Calculated properties

With PBEsol on HSE06 geometries, we obtain for interstitial Ti in monoclinic HfO2 in P21/c (charge +3, spin 1/2, about C1 symmetry) a total spin-up minus spin-down population of the Hf atoms of 0.17 electrons, a total spin-up minus spin-down population of the O atoms of 0.19 electrons and a total spin-up minus spin-down population of the Ti atoms of 0.64 electrons.